Simulation summary

Crystal & Space group & Functional & Mean Ti Bader volume [Å³] & Mean Pt Bader volume [Å³] & Mean Zn Bader volume [Å³] \\
\hline
tetragonal TiPt$_{12}$Zn$_{3}$ & P4/mmm, #123 & r²SCAN & 8.6 & 16.6 & 9.8 \\